DFT results

Formula; System; Method; Remark; Result
interstitial H near the interface of pseudomorphic Ge on Si(001); 0.0 Å into the Si from interface 1, bonded to 1 Ge + 1 Si at charge +1, bonded to 1 Si at charge -1; HISS; "one site in one model; a metastable level in HSE06; the same calculation in HSE06 missed its lab check"; +1/0 trap level above the germanium valence band edge 0.33 eV
interstitial O near the interface of GeO2 on Ge(001); 1.2 Å into the Ge from interface 1, bonded to 2 Ge at charge 0, bonded to 2 Ge at charge -2; HISS; "one site in one model; one charge is only metastable; the defect moves or rebonds away from this site; not converged with the cell's size; the same calculation in HSE06 missed its lab check"; 0/-2 trap level above the germanium valence band edge 1.21 eV